First-principles data

[r²SCAN+rVV10] Li2Sr4BiAsTe2 [Pmmn], neutral Te vacancy, Te-rich: defect formation energy = 4.54 eV
[r²SCAN+rVV10] Y2BeTe4 [Pnma, #62]: net magnetic moment μ = 0.00 Bohr magnetons per atom
[r²SCAN+rVV10] Rb5Ba4Ta4O16(0 1 0) slab [Cmmm, #65]: work function = 2.42 eV
[r²SCAN] TiPt2 [Immm, #71]: volume per atom = 15.2 Å^3/atom